Calculated properties

Task: estimate the PBEsol result for the (10-10) surface of Cd3MgZn2O6 (P31m) (10.1 Å film).
Answer: theoretical band-gap energy 0.94 eV

Q: What does HSE06@PBE give for Al4AsSb3 (No. 215)?
A: The theoretical band-gap energy is 1.35 eV.